First-principles data

| Crystal | System | Method | Remark | Result |
|---|---|---|---|---|
| amorphous InGaO_x (In/Ga = 1/5) | O atom (of a hydroxyl; neighbours Ga at 1.93 Å (which has 4 O), Ga at 2.03 Å (5 O), In at 2.46 Å (6 O); H at 0.997 Å; 1.0 Å from the defect) at interstitial H (charge +1; as a hydroxyl; nearest metals Ga at 2.5 Å, In at 2.6 Å, Ga at 2.6 Å, Ga at 2.7 Å and In at 2.8 Å) | r2SCAN with half a core hole | such values missed their lab check; a learned potential made the glass | O K-edge XAS onset shift vs. the same atom in the defect-free structure 1.76 eV; centre-of-gravity shift of the O K-edge absorption spectrum with respect to the same atom in the defect-free cell 1.16 eV |
| amorphous phase of In-Ga-Zn-O with 1:3:2 cation stoichiometry | O atom (of a hydroxyl; neighbours Zn at 2.01 Å (which has 4 O), In at 2.21 Å (5 O), Zn at 2.23 Å (4 O); H at 0.971 Å; 0.97 Å from the defect) at interstitial H (charge +1; as a hydroxyl; nearest metals Zn at 2.4 Å, In at 2.5 Å, Zn at 2.6 Å, Ga at 2.8 Å and Zn at 3.5 Å) | r2SCAN with a full core hole | such values missed their lab check; a learned potential made the glass | O K-edge XAS onset shift vs. the same atom in the defect-free structure 2.26 eV; centre-of-gravity shift of the O K-edge absorption spectrum with respect to the same atom in the defect-free cell 0.76 eV |
| amorphous phase of In-Ga-Zn-O with 4:1:1 cation stoichiometry | O atom (neighbours Ga at 1.85 Å (which has 4 O), In at 2.06 Å (5 O), In at 2.14 Å (5 O); 2.33 Å from the defect) at an O vacancy (charge +2; the missing O was bonded to 2 In and 1 Ga; nearest metals In at 2.5 Å, Ga at 2.6 Å, In at 2.6 Å, In at 3.2 Å and In at 3.5 Å) | r2SCAN with half a core hole | such values missed their lab check; a learned potential made the glass | O K-edge XAS onset shift vs. the same atom in the defect-free structure 0.08 eV; centre-of-gravity shift of the O K-edge absorption spectrum with respect to the same atom in the defect-free cell -0.35 eV |
| amorphous InZnO_x (In/Zn = 5/1) | O atom (neighbours Zn at 2.06 Å (which has 4 O), In at 2.17 Å (5 O), In at 2.22 Å (6 O), In at 2.33 Å (5 O); 2.49 Å from the defect) at an O vacancy (charge 0; the missing O was bonded to 3 In and 1 Zn; nearest metals In at 2.1 Å, Zn at 2.1 Å, In at 2.1 Å, In at 2.4 Å and In at 3.8 Å) | r2SCAN with half a core hole | such values missed their lab check; a learned potential made the glass; it may ionize in a larger cell | O K-edge XAS onset shift vs. the same atom in the defect-free structure -0.33 eV; centre-of-gravity shift of the O K-edge absorption spectrum with respect to the same atom in the defect-free cell -0.55 eV |
| amorphous GaZnO_x (Ga/Zn = 1/5) | O atom (of a hydroxyl; neighbours Zn at 2.01 Å (which has 4 O), Zn at 2.01 Å (4 O), Zn at 2.04 Å (4 O); H at 0.977 Å; 0.98 Å from the defect) at interstitial H (charge +1; as a hydroxyl; nearest metals Zn at 2.4 Å, Zn at 2.5 Å, Zn at 2.6 Å, Zn at 2.6 Å and Ga at 2.8 Å) | r2SCAN with half a core hole | such values missed their lab check; a learned potential made the glass | O K-edge XAS onset shift vs. the same atom in the defect-free structure 2.41 eV; centre-of-gravity shift of the O K-edge absorption spectrum with respect to the same atom in the defect-free cell 1.18 eV |
| amorphous In-Ga oxide (In:Ga = 2:1) | O atom (neighbours Ga at 1.88 Å (which has 5 O), Ga at 2.04 Å (5 O), In at 2.15 Å (6 O); 2.49 Å from the defect) at an O vacancy (charge 0; the missing O was bonded to 1 In and 2 Ga; nearest metals Ga at 2.0 Å, In at 2.1 Å, Ga at 2.3 Å, In at 2.4 Å and In at 3.2 Å) | r2SCAN with half a core hole | such values missed their lab check; a learned potential made the glass | O K-edge XAS onset shift vs. the same atom in the defect-free structure -0.39 eV; centre-of-gravity shift of the O K-edge absorption spectrum with respect to the same atom in the defect-free cell -0.31 eV |
| amorphous InZnO_x (In/Zn = 1/5) | O atom (neighbours Zn at 1.98 Å (which has 4 O), Zn at 2.01 Å (4 O), Zn at 2.02 Å (4 O), Zn at 2.14 Å (4 O), Zn at 2.24 Å (4 O); 2.37 Å from the defect) at an O vacancy (charge +2; the missing O was bonded to 4 Zn; nearest metals Zn at 1.7 Å, Zn at 2.4 Å, Zn at 2.7 Å, Zn at 2.9 Å and In at 3.1 Å) | LAK with a full core hole on r2SCAN geometries | such values missed their lab check; a learned potential made the glass; includes a lasting rearrangement of the glass | O K-edge XAS onset shift vs. the same atom in the defect-free structure -0.16 eV; centre-of-gravity shift of the O K-edge absorption spectrum with respect to the same atom in the defect-free cell -0.80 eV |
| amorphous In-Ga-Zn oxide (In:Ga:Zn = 2:3:1) | O atom (neighbours Ga at 1.94 Å (which has 6 O), Ga at 1.97 Å (5 O), In at 2.06 Å (5 O); 2.81 Å from the defect) at an O vacancy (charge 0; the missing O was bonded to 2 In and 1 Ga; nearest metals In at 2.2 Å, In at 2.3 Å, Ga at 2.9 Å, In at 3.0 Å and Zn at 3.4 Å) | LAK with a full core hole on r2SCAN geometries | such values missed their lab check; a learned potential made the glass; it may ionize in a larger cell | O K-edge XAS onset shift vs. the same atom in the defect-free structure -0.97 eV; centre-of-gravity shift of the O K-edge absorption spectrum with respect to the same atom in the defect-free cell -0.08 eV |
| amorphous Ga-Zn oxide (Ga:Zn = 1:1) | O atom (neighbours Ga at 1.84 Å (which has 4 O), Ga at 1.96 Å (5 O), Zn at 2.02 Å (4 O); 1.92 Å from the defect) at an O vacancy (charge +2; the missing O was bonded to 2 Ga and 1 Zn; nearest metals Ga at 1.9 Å, Ga at 2.0 Å, Zn at 2.2 Å, Zn at 3.1 Å and Ga at 3.2 Å) | LAK with a full core hole on r2SCAN geometries | such values missed their lab check; a learned potential made the glass | O K-edge XAS onset shift vs. the same atom in the defect-free structure 0.32 eV; centre-of-gravity shift of the O K-edge absorption spectrum with respect to the same atom in the defect-free cell -0.16 eV |
| amorphous GaZnO_x (Ga/Zn = 2/1) | O atom (of a hydroxyl; neighbours Ga at 1.84 Å (which has 4 O), Zn at 1.89 Å (4 O); H at 0.987 Å; 0.99 Å from the defect) at interstitial H (charge +1; as a hydroxyl; nearest metals Zn at 2.4 Å, Ga at 2.5 Å, Ga at 2.8 Å, Ga at 2.8 Å and Ga at 2.9 Å) | LAK with a full core hole on r2SCAN geometries | such values missed their lab check; a learned potential made the glass; includes a lasting rearrangement of the glass | O K-edge XAS onset shift vs. the same atom in the defect-free structure 1.70 eV; centre-of-gravity shift of the O K-edge absorption spectrum with respect to the same atom in the defect-free cell 1.12 eV |
| amorphous phase of In-Ga-Zn-O with 2:1:1 cation stoichiometry | hydroxyl's O at interstitial H (charge +1) | r2SCAN with half a core hole | such values missed their lab check; a learned potential made the glass; some sites aren't minima in HSE06; some sites include a lasting rearrangement of the glass | chemical shift of the O K absorption edge onset relative to the same atom with no defect (top of the range over 33 sites) 2.84 eV; 1σ spread in the O K-edge onset shift across 33 sites 0.37 eV; O K-edge XAS onset shift vs. the same atom without the defect (mean of the 7 sites with 2 In and 1 Zn nearest neighbors) 1.84 eV; mean O K-edge threshold shift with respect to the defect-free structure at the same site, 8 sites bonded to 3 In 2.17 eV; average defect-induced shift in the absorption onset of the O K edge, same atom with and without the defect, for the 4 absorbing sites bonded to 1 In, 1 Ga and 1 Zn 2.09 eV; O K-edge XAS onset shift vs. the same atom without the defect (mean of the 3 sites with 1 In and 2 Zn nearest neighbors) 2.01 eV |
| amorphous In-Zn oxide (In:Zn = 2:1) | O atom (of a hydroxyl; neighbours Zn at 2.05 Å (which has 4 O), In at 2.21 Å (6 O), Zn at 2.30 Å (5 O); H at 0.996 Å; 1.0 Å from the defect) at interstitial H (charge +1; as a hydroxyl; nearest metals Zn at 2.4 Å, In at 2.7 Å, In at 2.7 Å, Zn at 2.8 Å and In at 2.9 Å) | r2SCAN with a full core hole | such values missed their lab check; a learned potential made the glass; includes a lasting rearrangement of the glass | O K-edge XAS onset shift vs. the same atom in the defect-free structure 1.63 eV; centre-of-gravity shift of the O K-edge absorption spectrum with respect to the same atom in the defect-free cell 0.72 eV |
| amorphous InZnO_x (In/Zn = 1/2) | O atom (of a hydroxyl; neighbours Zn at 1.95 Å (which has 4 O), Zn at 1.97 Å (4 O), Zn at 2.03 Å (4 O); H at 1.028 Å; 1.03 Å from the defect) at interstitial H (charge +1; as a hydroxyl; nearest metals Zn at 2.3 Å, Zn at 2.4 Å, Zn at 2.6 Å, Zn at 2.6 Å and Zn at 2.6 Å) | r2SCAN with half a core hole | such values missed their lab check; a learned potential made the glass | O K-edge XAS onset shift vs. the same atom in the defect-free structure 2.25 eV; centre-of-gravity shift of the O K-edge absorption spectrum with respect to the same atom in the defect-free cell 1.70 eV |
| amorphous phase of In-Ga-Zn-O with 3:2:1 cation stoichiometry | O atom (neighbours Ga at 1.88 Å (which has 4 O), Zn at 2.07 Å (4 O), In at 2.10 Å (4 O), Zn at 2.49 Å (5 O); 2.48 Å from the defect) at an O vacancy (charge +2; the missing O was bonded to 1 In, 1 Ga and 2 Zn; nearest metals In at 2.2 Å, Zn at 2.3 Å, Ga at 2.5 Å, Zn at 2.6 Å and In at 3.6 Å) | r2SCAN with half a core hole | such values missed their lab check; a learned potential made the glass; includes a lasting rearrangement of the glass | O K-edge XAS onset shift vs. the same atom in the defect-free structure -0.49 eV; centre-of-gravity shift of the O K-edge absorption spectrum with respect to the same atom in the defect-free cell -0.46 eV |
| amorphous phase of In-Ga-Zn-O with 1:1:2 cation stoichiometry | O atom (neighbours Zn at 1.89 Å (which has 4 O), Zn at 1.96 Å (4 O), In at 2.14 Å (5 O); 2.31 Å from the defect) at an O vacancy (charge +2; the missing O was bonded to 2 In and 2 Zn; nearest metals Zn at 2.3 Å, In at 2.3 Å, In at 2.3 Å, Zn at 2.8 Å and Zn at 3.2 Å) | LAK with a full core hole on r2SCAN geometries | such values missed their lab check; a learned potential made the glass | O K-edge XAS onset shift vs. the same atom in the defect-free structure -0.36 eV; centre-of-gravity shift of the O K-edge absorption spectrum with respect to the same atom in the defect-free cell -0.02 eV |
| amorphous phase of In-Ga-Zn-O with 1:2:1 cation stoichiometry | O atom (neighbours Ga at 1.82 Å (which has 4 O), Ga at 1.87 Å (4 O), In at 2.27 Å (6 O); 2.66 Å from the defect) at an O vacancy (charge +2; the missing O was bonded to 2 Ga and 1 Zn; nearest metals Ga at 2.5 Å, Zn at 2.7 Å, Ga at 2.7 Å, Ga at 2.9 Å and Ga at 3.1 Å) | r2SCAN with half a core hole | such values missed their lab check; a learned potential made the glass | O K-edge XAS onset shift vs. the same atom in the defect-free structure -0.31 eV; centre-of-gravity shift of the O K-edge absorption spectrum with respect to the same atom in the defect-free cell -0.26 eV |